DFT results

compound & symmetry & case & theory & result \\
\hline
Co₃In₂O₈ & C2/m, no. 12 & - & DFT-PBEsol & largest atom-resolved magnetic moment 0.33 Bohr magnetons; volume magnetization μ0M 0.09 T; magnitude of the spin polarization at the Fermi level 93 %; E(lowest non-FM order) − E(FM) 4 meV per magnetic atom \\
L12 NbRu₃ & Pm3̄m, no. 221 & - & DFT-r2SCAN & shear modulus G 137 GPa; modulus of elasticity in tension 354 GPa \\
Co₃ZnGa₄ & Pmmm, no. 47 & - & DFT-r2SCAN & average volume per atom 12.5 Å3/atom \\
RuBe₂Zn(1 0 0) & P4/mmm, no. 123 & - & DFT-r2SCAN & surface energy σ 2.09 J/m² \\
Pr₂MgIr₂(1 0 1) & Immm, no. 71 & - & DFT-r2SCAN & work function φ 2.88 eV \\
Ca6Sn2O & Fm-3m & - & r²SCAN+rVV10 & density 3.50 g/cm^3; energy relative to competing phases 27 meV/atom; cohesive energy Ec 3.82 eV per atom \\
Ba₃Sr₄O₇ & Immm, no. 71 & - & DFT-r2SCAN & total magnetic moment per atom 0.00 μ_B/atom \\
SrCaPb & Pnma, no. 62 & - & DFT-HSE06 & computed bandgap energy 0.64 eV \\
IrPSe & P2₁3, no. 198 & - & DFT-r2SCAN & incompressibility 187 GPa \\
TbCuGe(101̄2) & P6₃mc, no. 186 & - & DFT-r2SCAN & r2SCAN molecular adsorption energy of H₂ -0.19 eV \\
Sr₃AlHO₄ & I4/mcm, no. 140 & - & DFT-r2SCAN & ε∞ (r2SCAN) 3.46 \\
Mn₇Ru₃ & P2₁, no. 4 & - & DFT-r2SCAN & average volume per atom 14.4 Å3/atom \\
YSbSe₃ & Pnma, no. 62 & element: Se & r²SCAN+D4 & energy to create one selenium vacancy on a crystal facet 1.10 eV \\
CuHg2AlSe4 & I-4 & (103) surface & r²SCAN+rVV10 & surface energy σ 0.51 J/m² \\
Y6TeO12 & R-3 & (0001) surface & r²SCAN+rVV10 & surface energy σ 1.14 J/m² \\
CoGaGe₂ & Cmcm, no. 63 & tantalum dissolved at low concentration & DFT-r2SCAN & Ta solution energy E_sol -0.35 eV; Ta solution enthalpy at saturation 0.86 eV; Ta impurity relaxation volume Ω_rel 0.7 Å^3 \\